DFT results

Q: What does r²SCAN+rVV10 give for rock-salt YTe (Fm-3m)?
A: The elastic constant (C11) is 175 GPa, the elastic constant (C12) is 16.1 GPa and the elastic constant (C44) is 9.3 GPa.

Q: What does r²SCAN+U give for h-FeO₃Tm?
A: The elastic constant (C11) is 260 GPa, the elastic constant (C12) is 125 GPa, the elastic constant (C13) is 137 GPa, the elastic constant (C33) is 320 GPa and the elastic constant (C44) is 101 GPa.

Q: What does r2SCAN meta-GGA give for B₅Be₆Ca₃FO₁₆ (P6₃/m)?
A: The elastic constant (C11) is 323 GPa, the elastic constant (C12) is 97.1 GPa, the elastic constant (C13) is 65.6 GPa, the elastic constant (C33) is 291 GPa and the elastic constant (C44) is 62.3 GPa.

Q: What does r2SCAN meta-GGA give for AlTi₂ (P6₃/mmc)?
A: The elastic constant (C11) is 230 GPa, the elastic constant (C12) is 102 GPa, the elastic constant (C13) is 48.6 GPa, the elastic constant (C33) is 244 GPa and the elastic constant (C44) is 75.8 GPa.

Task: estimate the r2SCAN meta-GGA result for Co₄Y₅Zr₄ (I4/m).
Answer: elastic constant (C11) 113 GPa, elastic constant (C12) 52.8 GPa, elastic constant (C13) 47.8 GPa, elastic constant (C33) 120 GPa, elastic constant (C44) 42.8 GPa and elastic constant (C66) 32.9 GPa

Q: What does r2SCAN meta-GGA give for S₃SiSr (C2/m)?
A: The elastic constant (C44) is 21.6 GPa, the elastic constant (C55) is 22.9 GPa, the elastic constant (C66) is 16.1 GPa, the elastic constant (C15) is 9.0 GPa, the elastic constant (C25) is -1.1 GPa and the elastic constant (C35) is 12.0 GPa.

Task: estimate the r2SCAN meta-GGA result for BHO₄Zn₂ (P2₁).
Answer: elastic constant (C46) 24.9 GPa

Task: estimate the r2SCAN meta-GGA result for BaGa2Si2O8 (C2/c).
Answer: elastic constant (C46) -3.6 GPa

Task: estimate the r2SCAN meta-GGA result for Sc2FeSnSi (C2/m).
Answer: elastic constant (C11) 176 GPa, elastic constant (C12) 58.7 GPa, elastic constant (C13) 47.0 GPa, elastic constant (C22) 158 GPa, elastic constant (C23) 64.2 GPa and elastic constant (C33) 163 GPa

Q: What does r2SCAN meta-GGA give for AgMgPdZn (F4̄3m)?
A: The elastic constant (C11) is 121 GPa, the elastic constant (C12) is 102 GPa and the elastic constant (C44) is 63.1 GPa.

Task: estimate the r2SCAN meta-GGA result for GaIr₄Zn₂Zr (P4/mmm).
Answer: elastic constant (C11) 363 GPa, elastic constant (C12) 132 GPa, elastic constant (C13) 195 GPa, elastic constant (C33) 311 GPa, elastic constant (C44) 116 GPa and elastic constant (C66) 94.1 GPa

Task: estimate the r²SCAN+rVV10 result for BiSe₂TeY₄ (P2/m).
Answer: elastic constant (C46) 26.1 GPa

Task: estimate the r²SCAN+rVV10 result for CrTe₆Ti₂ (C2/m).
Answer: elastic constant (C46) 9.0 GPa

Q: What does r²SCAN+U give for K3Co2F7 (C2)?
A: The elastic constant (C11) is 106 GPa, the elastic constant (C12) is 36.5 GPa, the elastic constant (C13) is 38.9 GPa, the elastic constant (C22) is 119 GPa, the elastic constant (C23) is 34.6 GPa and the elastic constant (C33) is 116 GPa.

Q: What does r2SCAN meta-GGA give for ZrCoRu2B (P4/mmm)?
A: The elastic constant (C11) is 461 GPa, the elastic constant (C12) is 122 GPa, the elastic constant (C13) is 105 GPa, the elastic constant (C33) is 431 GPa, the elastic constant (C44) is 92.7 GPa and the elastic constant (C66) is 126 GPa.

Q: What does r2SCAN meta-GGA give for NaB15 (I212121)?
A: The elastic constant (C11) is 465 GPa, the elastic constant (C12) is 77.1 GPa, the elastic constant (C13) is 52.4 GPa, the elastic constant (C22) is 533 GPa, the elastic constant (C23) is 53.4 GPa and the elastic constant (C33) is 459 GPa.

Q: What does r2SCAN meta-GGA give for Ag₁₀O₁₃Si₄ (P1̄)?
A: The elastic constant (C24) is 2.1 GPa, the elastic constant (C25) is 6.9 GPa, the elastic constant (C26) is -3.8 GPa, the elastic constant (C34) is 6.0 GPa, the elastic constant (C35) is 5.8 GPa and the elastic constant (C36) is 11.2 GPa.

Task: estimate the r2SCAN meta-GGA result for FeNiY₂ (Amm2).
Answer: elastic constant (C11) 109 GPa, elastic constant (C12) 56.1 GPa, elastic constant (C13) 48.4 GPa, elastic constant (C22) 90.9 GPa, elastic constant (C23) 61.8 GPa and elastic constant (C33) 91.3 GPa

Q: What does r2SCAN meta-GGA give for C₂Ti₄Zn (Cmcm)?
A: The elastic constant (C11) is 347 GPa, the elastic constant (C12) is 115 GPa, the elastic constant (C13) is 92.0 GPa, the elastic constant (C22) is 291 GPa, the elastic constant (C23) is 108 GPa and the elastic constant (C33) is 303 GPa.

Q: What does r2SCAN meta-GGA give for Bi₃Mg₂O₁₄Sb₃ (R3̄m)?
A: The elastic constant (C11) is 275 GPa, the elastic constant (C12) is 101 GPa, the elastic constant (C13) is 113 GPa, the elastic constant (C33) is 280 GPa, the elastic constant (C44) is 92.6 GPa and the elastic constant (C14) is 1.6 GPa.

Task: estimate the r2SCAN meta-GGA result for enargite-type Cu₃PSe₄.
Answer: elastic constant (C11) 111 GPa, elastic constant (C12) 55.0 GPa, elastic constant (C13) 40.2 GPa, elastic constant (C22) 114 GPa, elastic constant (C23) 42.7 GPa and elastic constant (C33) 146 GPa

Task: estimate the r²SCAN+rVV10 result for S₂SnTe₃Y₆ (C2/m).
Answer: elastic constant (C11) 126 GPa, elastic constant (C12) 37.1 GPa, elastic constant (C13) 53.2 GPa, elastic constant (C22) 127 GPa, elastic constant (C23) 51.9 GPa and elastic constant (C33) 114 GPa

Q: What does r²SCAN+rVV10 give for Bi₄Sc₂Sr₃ (C2/m)?
A: The elastic constant (C46) is 6.0 GPa.

Q: What does r2SCAN meta-GGA give for Y2Pt6Ga (C2/m)?
A: The elastic constant (C44) is 27.9 GPa, the elastic constant (C55) is 45.8 GPa, the elastic constant (C66) is 83.5 GPa, the elastic constant (C15) is 7.2 GPa, the elastic constant (C25) is -3.3 GPa and the elastic constant (C35) is 13.5 GPa.